DFT results

Within transition-state theory on HSE06-D3(BJ) on r2SCAN+rVV10 geometries, one molecule of H2 on a freestanding graphene monolayer missing two fused six-membered rings (10 atoms), with one hydrogen atom on each of the 8 pore-edge atoms (remark: not checked against measurements; rough, by a factor of ten or more; no tunnelling) is found to have a log10 of the permeation rate per pore in s⁻¹ from the gas at 1 bar and 25 °C of 5.6 and a log10 of the permeation rate per pore in s⁻¹ from the gas at 1 bar and 400 °C of 6.9.